* Ta2CoSr3O9 (P-3m1, #164): r2SCAN+U mean spins with what they induce (Co) 3 μB
* Ru2NiYC (P4/mmm, #123): r2SCAN interband ε2 (0.5 eV) 21, interband ε2 (0.75 eV) 18, interband ε2 (1 eV) 26, interband ε2 (1.25 eV) 26, interband ε2 (1.5 eV) 26, interband ε2 (2 eV) 21